Computed values

[HSE06] 4H-carborundum, O–vacancy defect pair (OC–VC), 4H polytype, charge -1, spin 1/2, on the hexagonal site of C and the quasi-cubic site of C, about Cs symmetry, nucleus: C with 4 Si at 1.86 to 1.93 Å, 3.91 Å from the atom with the most spin: smallest-magnitude principal component of the carbon-13 HFC tensor = 13.6 MHz, ¹³C hyperfine tensor eigenvalue with the second-largest absolute value = 13.9 MHz, ¹³C hyperfine tensor eigenvalue with the largest absolute value = 14.2 MHz, core-polarization correction to the ¹³C Fermi-contact hyperfine coupling = 0.35 MHz